Task: estimate the r²SCAN+rVV10 result for polar orthorhombic (space group No. 29) ZrO<sub>2</sub> with Sn on 6.25% of cation sites and uncompensated V_O on 3.12% of the O sublattice (fully relaxed Zr<sub>30</sub>Sn<sub>2</sub>O<sub>62</sub> supercell, one special quasi-random structure).
Answer: mean Born effective charge of Sn 3.42 e, mean Born effective charge of Zr 5.39 e and mean Born effective charge of O -2.72 e